Calculated properties

At the PBEsol ΔSCF on HSE06 geometries level, a Si atom (bonded to 4 O at 1.57 to 1.79 Å; 2.8 Å from the defect's centre; 5.0 Å into the amorphous SiO2 from the interface at the C face (000-1) of 4H-SiC) at an O vacancy (charge +2; 2.3 Å into the amorphous SiO2 from the interface at the C face (000-1) of 4H-SiC) in a stack of nitrided SiO$_{2}$/4H-SiC (polar faces) (remark: atoms' shifts narrowly missed their lab check; one small model of the interface; the frozen core made Si's shifts 12% too large in test molecules; includes this model's interface dipole) shows a final-state (screening) part of the Si 2p shift (relative to the mean line inside the 4H-SiC without the defect) of 1.54 eV.